Crystal	Symmetry	Functional	Mean distance d_avg of the 2 nearest atoms from the Sn site [Å]
BaAg2SnS2Te2	C2	DFT-HSE06	2.399